Computed values

Q: What does HSE06 give for gamma-cesium lead iodide (Pnma) (-2.4% uniaxial strain along [100], other dimensions held)?
A: The frequency of the lowest Γ-point optical mode (negative values denote imaginary frequencies) is 15.67 cm^-1.

Q: What does rev-vdW-DF2 give for AuSnSb2 (Cmmm) (at 0.5 GPa)?
A: The frequency of the lowest Γ-point optical mode (negative values denote imaginary frequencies) is 34.49 cm^-1.

Task: estimate the HSE06 result for 4H-germanium (-2.4% uniaxial strain along [11-20]).
Answer: frequency of the lowest Γ-point optical mode (negative values denote imaginary frequencies) 51.71 cm^-1

Task: estimate the PBEsol result for tetragonal Na2AlH5 (P4/mmm).
Answer: frequency of the lowest Γ-point optical mode (negative values denote imaginary frequencies) -268.9 cm^-1, orientationally averaged electronic relative permittivity ε_r,∞ 3.177 and mean long-wavelength refractive index 1.782

Q: What does PET-OMat-S (machine-learned potential) give for tetragonal ZnAl2SnAs4 (I-42m)?
A: The frequency of the lowest Γ-point optical mode (negative values denote imaginary frequencies) is 81.22 cm^-1.

Q: What does MACE-MPA-0 (machine-learned potential) give for orthorhombic InGa2AlSb4 (Amm2)?
A: The frequency of the lowest Γ-point optical mode (negative values denote imaginary frequencies) is 41.51 cm^-1.

Q: What does PET-OMat-S (machine-learned potential) give for NbCo2Zn (Fm-3m)?
A: The frequency of the lowest Γ-point optical mode (negative values denote imaginary frequencies) is 198.6 cm^-1.

Q: What does r²SCAN give for monoclinic Au3Ag2 (C2/m) (+2.4% biaxial strain in the (001) plane)?
A: The frequency of the lowest Γ-point optical mode (negative values denote imaginary frequencies) is 62.05 cm^-1.

Q: What does r²SCAN give for YMoGe (P4/nmm)?
A: The frequency of the lowest Γ-point optical mode (negative values denote imaginary frequencies) is 100.4 cm^-1.

Task: estimate the PET-OMat-S (machine-learned potential) result for tetragonal Ir10CoNi (I4/mmm).
Answer: frequency of the lowest Γ-point optical mode (negative values denote imaginary frequencies) 77.25 cm^-1

Task: estimate the PET-OMat-S (machine-learned potential) result for cubic Hf3TaO (Pm-3m).
Answer: frequency of the lowest Γ-point optical mode (negative values denote imaginary frequencies) 111.2 cm^-1

Task: estimate the LDA+SOC result for tetragonal Cs2MgPbS4 (I-42m).
Answer: frequency of the lowest Γ-point optical mode (negative values denote imaginary frequencies) 55.17 cm^-1